Calculated properties

CrPSe4, 2D sheet, +3% biaxial strain in its plane
functional: LDA
EA: 5.32 eV